Crystal, Symmetry, Method, Calculated density [g/cm3], Average nearest-neighbour interatomic distance [Å], Mean separation ⟨d⟩ between calcium and its 6 closest neighbors [Å]
monoclinic CaHgO₂, No. 12, GGA-PBEsol, 6.662, 2.057, 2.348